{"compound": "diamond cubic Si", "space_group": "Fd-3m", "system": "Au on Si's site next to C on Si's site, charge -1, spin 1, about C3v symmetry, nucleus: Au with 1 C at 2.26 Å and 3 Si at 2.46 to 2.47 Å, part of the defect and with the most spin", "method": "PBEsol on HSE06 geometries", "remark": "transition-metal guests' couplings missed their lab check; the orbital term is left out, and may be large", "isotropic ¹⁹⁷Au hyperfine coupling a [MHz]": -14.4, "axial ¹⁹⁷Au hyperfine coupling b (A∥ = a + 2b) [MHz]": -6.36}